Computed values

With HSE06 hybrid DFT, we obtain for the complex formed by a barium-on-hafnium substitution and a titanium-on-hafnium substitution (BaHf–TiHf) in monoclinic HfO2 (charge -3, spin 1/2, about C1 symmetry, nucleus: Hf with 7 O at 2.01 to 2.26 Å, 3.84 Å from the atom with the most spin) (remark: hardly checked against measurements for such a metal; the isotropic part lacks core polarization) an isotropic ¹⁷⁷Hf hyperfine coupling a of 10.0 MHz and an axial ¹⁷⁷Hf hyperfine coupling b (A∥ = a + 2b) of 0.41 MHz.